Computed values

elpasolite cesium sodium yttrium fluoride (No. 225), gap: HSE06, wavelength: 193, thickness: 500; r2SCAN+rVV10 with independent particles and HSE06's gap, at 193 nm; refractive index at 193 nm, if that lies below the direct gap 1.61; birefringence at 193 nm, if that lies below the direct gap 0.000